According to DFT-r2SCAN, Fe4Rh3Ir9 [P-42m] has a shear modulus of 157 GPa and an E-modulus of 401 GPa. At the DFT-PBEsol level, MoPt2-type CrNi2 [Immm] shows a shear modulus of 124 GPa and an E-modulus of 315 GPa.